Calculated properties

[DFT (r2SCAN)] B5Ho8Ir24 [Pm-3m], plane: (1 1 1), along: 1 1 -2: theoretical shear strength = 13.5 GPa, shear strain at maximum shear stress = 18 %
[DFT (r2SCAN)] AlLaO3 [I4/mcm], plane: (0 0 1), along: 4 1 0: theoretical shear strength = 28.3 GPa, shear strain at maximum shear stress = 25 %